First-principles data

4H-SiC, at 300 K by r2SCAN → median mean free path of heat-carrying phonons 710 nm, median group speed of heat-conducting phonon modes 7.2 km/s, median phonon lifetime (heat-carrying modes) 78 ps
orthorhombic CdAs2 (Pna21, no. 33), at 600 K by r²SCAN+rVV10 → a-axis lattice thermal conductivity of a single 100 nm grain 1.2 W/(m K), κ_L along b in a single 100 nm grain 1.1 W/(m K), intragrain lattice thermal conductivity along c for a grain size of 100 nm 1.2 W/(m K)
monoclinic ordered CaSe0.2S0.8 (C2/m, no. 12), mobile electrons by r²SCAN + SOC → absolute Seebeck coefficient S(T = 900 K) at doping level N = 1e+18 cm⁻³ -646 uV/K, absolute Seebeck coefficient S(T = 900 K) at doping level N = 1e+19 cm⁻³ -448 uV/K, absolute Seebeck coefficient S(T = 900 K) at doping level N = 1e+20 cm⁻³ -254 uV/K, absolute Seebeck coefficient S(T = 900 K) at doping level N = 1e+21 cm⁻³ -90 uV/K
CuNbO3 (P21/c) by HSE06 + SOC → undoped conductivity σ divided by scattering time τ at 900 K 0.00021 ×10¹⁸ per Ω m s